DFT results

| compound | symmetry | case | functional | remark | result | experiment |
|---|---|---|---|---|---|---|
| chalcopyrite LiAlTe2 | - | - | PBEsol | - | highest Γ-point phonon frequency of the simulation cell 336.0 cm-1 | - |
| L21 Ru2TiSn | - | (110)-oriented surface, 8.8 Å film | r2SCAN | - | surface energy per unit area 2.21 J/m² | - |
| TaVSn4S2Se10 | - | two-dimensional structure | PBEsol | doubtful: it includes the strain energy of another functional's geometry | ΔE_mix vs. isostructural 2D VSn2SSe5 and 2D TaSn2SSe5 -0.589 meV atom⁻¹ | - |
| ScAl3O6 | #146 | neutral aluminum vacancy (site 3 of 3), 40-atom cell | r2SCANh | - | calculated largest energy gap near the Fermi level 5.061 eV; calculated energy separation between the highest filled and lowest empty states 0.616 eV; net spin magnetization integrated over the cell 3 μB; largest atomic spin magnetic moment 0.509 μB | - |
| YInSc2Ga2N6 | #5 | - | PBE | - | volume 11.8 Å³/atom | - |
| L12 Ag3Mg | - | (111)-oriented surface, 4.8 Å film | PBE+D3(BJ) | doubtful: the k-mesh, or the interpolation on it, may be too coarse | WF 4.28 eV | - |
| Sr2PtAgAs2 | #187 | neutral platinum-on-silver antisite defect, 24-atom cell, from the pure elements | SevenNet-0 (machine-learned potential) | - | ΔEf -0.70 eV | - |
| ordered Sn0.125Si0.375Ge0.5 | #156 | phosphorus on the germanium site (site 2 of 4), 1 in 16 | PBE | - | N(E) within ~0.4 eV of EF 0.132 states/eV per atom | - |
| ordered Zr0.5Ti0.5GeSi | #5 | (100)-oriented surface, 6.6 Å film | r2SCAN | - | N(E) within ~0.2 eV of EF 0.545 states/eV per atom | - |
| ordered Mg0.5Zn0.5S0.5Se0.5 | #156 | - | HSE06@PBE | - | calculated electronic band gap 2.87 eV | - |
| ordered CdS0.75Se0.25 | #160 | - | PBE | - | a 4.244 Å; c 41.63 Å | - |
| Ta2NbAl9 | #12 | - | LDA | - | calculated electronic band gap 0.00 eV | - |
| kieserite-type MgH2SeO5 | - | zinc on the magnesium site, 1 in 4 | PBEsol | - | a 6.877 Å; unit-cell parameter b 8.201 Å; c 7.635 Å; average bond length at the dopant site (6 nearest neighbors) 2.103 Å; change in average atomic volume -0.160 % | - |
| YSb | - | (001) film, about 12 Å thick, with La for the outermost Y | PBE | - | N(E) within ~0.2 eV of EF 0.156 states/eV per atom | - |
| RuS2 | #58 | (100)-oriented surface, 11.3 Å film | LDA | - | WF 5.19 eV | - |
| wurtzite BN | - | - | r2SCAN | - | total (electronic + ionic) dielectric constant 6.9 | BN (phase not stated): static permittivity = 7.1 (298 K, from infrared measurement) |